Calculated properties

PBEsol gives C_i^0 in TiVCSi (space group Pmm2, No. 25) (32-atom host supercell) (remark: doubtful: the average over energy may be far from the value at the Fermi level itself, and can even change the other way) a density of states within about 0.4 eV of the Fermi energy of 0.585 states/eV per atom.

r2SCAN predicts that Nb_Ta (10-fold site) in Ta2RuSi2 (space group C2/m, No. 12) (sublattice concentration 1/12) has a density of states within about 0.4 eV of the Fermi energy of 0.434 states/eV per atom.